Simulation summary

According to PBE+D3(BJ), a two-dimensional structure of ordered TiCl1.5Br1.5 (space group #146) (1L) has a calculated VBM–CBM gap of 0.00 eV. According to HSE06@PBE, SrHfSi3O9 (space group #188) has a calculated VBM–CBM gap of 6.59 eV. At the PBE0@PBE level, InGaSSe (space group #160) shows a calculated VBM–CBM gap of 2.16 eV. According to GLLB-SC, CdZn2S3 (space group #119) has a calculated VBM–CBM gap of 2.86 eV. At the LDA level, a sheet of 3R-MoS2 (space group R3m) (1 layer) shows a calculated VBM–CBM gap of 1.86 eV. According to PBEsol+D3(BJ), InAlO3(010) (space group #9) (film 12.3 angstroms in thickness) has a calculated VBM–CBM gap of 2.03 eV. According to PBE+D3, NaLuS2 (space group #166) has a calculated VBM–CBM gap of 2.01 eV. At the LDA level, the (11-20) surface of CdZnS2 (space group R3m) (7.9 Å film) shows a calculated VBM–CBM gap of 1.85 eV. According to GGA-PBE, Y4HfZr3O14 (space group #166) has a calculated VBM–CBM gap of 2.97 eV. At the HSE level, ordered Sc0.5Al0.5N(010) (space group #33) (film 13.7 angstroms in thickness) shows a calculated VBM–CBM gap of 3.67 eV. According to HSE03, a sheet of VSe2 (space group P-3m1) (4 layers) (remark: not the ground state) has a calculated VBM–CBM gap of 0.00 eV. At the PBE+D3(BJ) level, GeSi2C2Sn (space group #156) shows a calculated VBM–CBM gap of 0.00 eV.